First-principles data

CsAlC2S3O3 in P1; SevenNet-0 (machine-learned potential) (remark: doubtful: the cell and its end members may not have kept one structure); energy relative to the composition-weighted average of CsAlC2O6 and CsAlC2S6 in their R-3 forms: 38.37 meV atom⁻¹